Calculated properties

Calculations on Al₂GaScO₆ (space group No. 146) (+1.5% biaxial strain in the (0001) plane) with PBE yield a minimum optical phonon frequency ω_min at the Γ point (imaginary modes negative) of 177.6 cm-1. With PBE, we obtain for LiAuCl2 (space group P3m1) a minimum optical phonon frequency ω_min at the Γ point (imaginary modes negative) of -78.53 cm-1.